Cd3ZnTe2Se2 (Cmm2, no. 35)
functional: MS2
remark: doubtful: it includes the strain energy of another functional's geometry
energy of mixing from Cd3ZnSe4 and Cd3ZnTe4 in the P-43m structure: 15.00 meV/atom

Cd3ZnTe3Se (R3m, no. 160)
functional: DFT-HSE06
remark: doubtful: it includes the strain energy of another functional's geometry
energy of mixing from Cd3ZnSe4 and Cd3ZnTe4 in the P-43m structure: 11.85 meV/atom